Simulation summary

HSE06 predicts that hexagonal UIrSn (space group P-62m) has a computed band gap of 0.00 eV.

r²SCAN gives rhombohedral LiSbF₆ (space group R-3) a computed band gap of 6.25 eV.

GGA-PBEsol gives orthorhombic NbW₂Mo₃ (space group Cmmm) a computed band gap of 0.00 eV.

HSE06 gives Fr9BiSb2 (space group Immm) a computed band gap of 0.32 eV.

vdW-DF3-opt2 predicts that hexagonal ScCo₆Ge₄Si₂ (space group P6/mmm) has a computed band gap of 0.00 eV.

HSE12 gives monoclinic Eu₂CN₂Cl₂(100) (space group C2/m) (slab thickness = 14.2 Å) a computed band gap of 2.35 eV.

HSE06 predicts that hexagonal La₂AuZnSi₂(11-20) (space group P-6m2) (slab thickness = 8.5 Å) has a computed band gap of 0.00 eV.

GGA-PBEsol predicts that the (11-20) surface of LaCu2InO4 (space group P-3m1) (3.6 Å film) has a computed band gap of 1.24 eV.

HSE06 gives orthorhombic Ni₆SnGeSe₈ (space group Imm2) a computed band gap of 0.00 eV.

HSE06 predicts that rhombohedral LaB₂C (space group R-3m) has a computed band gap of 0.00 eV.

LDA gives the (11-20) surface of MgSc4AgZn2 (space group R-3m) (11.9 Å film) a computed band gap of 0.00 eV.

HSE06 gives the (110) surface of Ti4IrAu (space group P4/mmm) (6.4 Å film) a computed band gap of 0.00 eV.

HSE12+SOC predicts that the (100) surface of SnGe2 (space group I-4m2) (4.2 Å film, hydrogen-capped) has a computed band gap of 2.01 eV.

HSE06 predicts that a (10-10) slab of Sc₆MnAs₂ (around 12 Å in thickness, indices relative to the ordered structure's axes, outermost Sc exchanged for Ti) has a computed band gap of 0.00 eV.

TASK predicts that the (110) surface of NbPd (space group P4/mmm) (5.9 Å film) has a computed band gap of 0.00 eV.

HSE06 predicts that tetragonal V₇Co(100) (space group I4/mmm) (slab thickness = 6.2 Å) has a computed band gap of 0.00 eV.

HSE06 predicts that tetragonal LaMn₂GeSi(100) (space group I4mm) (slab thickness = 4.0 Å) has a computed band gap of 0.00 eV.

HSE06 predicts that tetragonal ZrV₄Ru₅ (space group P4/mmm) has a computed band gap of 0.00 eV.

GGA-PBEsol predicts that tetragonal Hf₃Si₂ (space group P4/mbm) has a computed band gap of 0.00 eV.

r²SCAN+SOC predicts that the (11-20) surface of Ag3Cu2Al2 (space group R3m) (5.6 Å film) has a computed band gap of 0.00 eV.

OFR2 gives tetragonal Nb₂CrB₂ (space group P4/mbm) a computed band gap of 0.00 eV.

r²SCAN+D3(BJ) predicts that CuAl2O4 (space group Fd-3m) has a computed band gap of 0.00 eV.

HSE06 gives orthorhombic K₂TlBr₃ (space group Immm) a computed band gap of 4.55 eV.

HISS gives rhombohedral V₃Ru₄Zn (space group R-3m) a computed band gap of 0.00 eV.